* Ca3Au4Ga7 [C2/m]: r²SCAN reflectance (λ = 450 nm) 65 %, reflectance (λ = 550 nm) 70 %, reflectance (λ = 633 nm) 71 %, reflectance (λ = 650 nm) 71 %